We ran HSE06 on r²SCAN geometries on an O atom (bonded to 3 In and 1 Zn; to 2 In and 1 Zn without the defect; 3.21 Å from the defect) at interstitial H (charge -1; as a hydroxyl; nearest metals Zn at 2.3 Å, Zn at 2.5 Å, Zn at 2.6 Å, In at 2.7 Å and Ga at 3.3 Å) in a-InGaZnO4 (remark: such values missed their lab check; a learned potential made the glass; it may ionize in a larger cell; metals trap two of the electrons, and in HSE06 such forms are almost never as stable as charge +1) and found that its ¹⁷O quadrupole coupling C_Q (eQV_zz/h) is 2.88 MHz.